Computed values

Co4Ni2Pt3 (C2/m, No. 12)
functional: HSE06 hybrid DFT
volume per atom: 13.4 Å^3/atom